Computed values

1T-SnSe2 in P-3m1 (+2% uniaxial strain along [1-100], other dimensions held) was studied in PBE+D3(BJ), where its frequency of the lowest Γ-point optical mode (negative values denote imaginary frequencies) equals 121.3 cm-1.
Within DFT-r2SCAN, InSn in P63/mmc is found to have a bulk modulus K of 45 GPa.
ordered In<sub>0.75</sub>Ga<sub>0.25</sub>Te in No. 156 was studied in PET-OMAD-S+D3(BJ) (machine-learned potential), where its Voigt–Reuss–Hill shear modulus equals 15.43 GPa, its Young's modulus E in the Hill approximation equals 39.63 GPa, its elastic stiffness coefficient c<sub>11</sub> equals 56.57 GPa, its elastic stiffness coefficient c<sub>12</sub> equals 21.73 GPa, its elastic stiffness coefficient c<sub>13</sub> equals 15.65 GPa and its elastic stiffness coefficient c<sub>33</sub> equals 56.23 GPa.
Within DFT-PBE, Al<sub>2</sub>InSb<sub>3</sub> in No. 119 is found to have a cell volume per atom of 32.3 A^3/atom.
Within SCAN, AgY in No. 221 is found to have a density of states within about 0.2 eV of the Fermi energy of 0.574 states/eV per atom and an avg. Fermi velocity v<sub>F</sub> of 6.277 10⁵ m/s.
NaAlAsI in Fmmm (+1% biaxial strain in the (010) plane, other dimensions held) was studied in DFT-PBE, where its energy relative to the unstrained structure equals 0.719 meV atom⁻¹ and its average in-plane normal stress (+ tensile, − compressive) equals 0.539 GPa.
ordered Hf<sub>0.75</sub>Zr<sub>0.25</sub>Se<sub>2</sub> in No. 2 was studied in PET-MAD-S 1.6+D3(BJ) (machine-learned potential), where its bulk modulus K equals 33 GPa.
Within DFT-PBEsol, layered perovskite MoSr<sub>2</sub>O<sub>4</sub> (-1.5% biaxial strain in the (001) plane) is found to have a cell volume per atom of 13.5 A^3/atom.